- Ge3N4 in P31c, +2% biaxial strain in the (0001) plane, other dimensions held: PBEsol average electron effective mass 0.23 m_e
- Ba2HfZrO6 in P4/mmm, on the lattice of Pb2HfZrO6: LAK calculated energy band gap 4.11 eV
- orthorhombic PdNiSi2 in Pmn21: PET-OMat-S (machine-learned potential) mean atomic volume 13.6 A^3/atom
- Ba2BiTaO6 in Amm2: PBEsol (remark: doubtful) average electron effective mass 7.18 m_e